Computed values

[SevenNet-0 (machine-learned potential)] monoclinic BeCdSeTe (Cc, #9): alloy formation enthalpy from the I-42d parent compounds Be2SeTe and Cd2SeTe = 33.33 meV atom⁻¹
[WC] monoclinic BeCd3Se2Te2 (C2, #5) (remark: doubtful: it includes the strain energy of another functional's geometry): alloy formation enthalpy from the I-42d parent compounds Be2SeTe and Cd2SeTe = 12.39 meV atom⁻¹